compound, system, functional, remark, energy of the crystal that it was cut from relative to the bulk monoclinic (P21/c) phase [meV per cation]
"slab model of the orthorhombic Pbcn ZrO2 (100) surface (free-standing, 6 cation layers)", "each surface loses 1 O per 29 Å² cell and gains 2 F per O lost, hkl referred to a 5.0 × 5.6 × 5.2 Å cell", PBEsol on r²SCAN+rVV10 geometries, not checked against measurements, 159.5